DFT results

formula; symmetry; system; method; remark; result
Mg₅Ni (110) surface; P4/mmm; film 6.6 angstroms in thickness; HSE06; doubtful; D(E) averaged from about 0.2 eV below to about 0.2 eV above E_F 0.426 states/eV per atom
palladium (311) surface; -; film 8.2 angstroms in thickness; PBEsol; -; D(E) averaged from about 0.2 eV below to about 0.2 eV above E_F 2.105 states/eV per atom
Fe₃Ga₂ (101̄1) surface; R3̄m; film 6.7 angstroms in thickness; HSE06; -; "D(E) averaged from about 0.2 eV below to about 0.2 eV above E_F 0.236 states/eV per atom; DOS spin polarization near E_F -7.57 %; highest spin moment of any atom 3.205 μB"
CaMnNiP₂; I4̄m2; -; LDA; -; "D(E) averaged from about 0.2 eV below to about 0.2 eV above E_F 0.592 states/eV per atom; isotropic shear modulus μ (Hill approximation) 85.61 GPa; aggregate Young's modulus Y (VRH) 205.2 GPa; elastic stiffness coefficient c11 278.2 GPa; elastic stiffness coefficient c12 88.70 GPa; elastic stiffness coefficient c13 73.46 GPa"
Ag₅Al (101̄0) surface; P6̄2m; film 4.3 angstroms in thickness; HSE06; -; D(E) averaged from about 0.2 eV below to about 0.2 eV above E_F 0.189 states/eV per atom
W₅Mo; P4/mmm; -; r2SCAN; -; D(E) averaged from about 0.2 eV below to about 0.2 eV above E_F 0.454 states/eV per atom
NbCu₂ (112̄0) surface; P6/mmm; film 8.5 angstroms in thickness; HSE12s+SOC; -; D(E) averaged from about 0.2 eV below to about 0.2 eV above E_F 0.660 states/eV per atom
ScZrSnC (112̄0) surface; P6₃mc; film 8.3 angstroms in thickness; r2SCAN; -; D(E) averaged from about 0.2 eV below to about 0.2 eV above E_F 0.532 states/eV per atom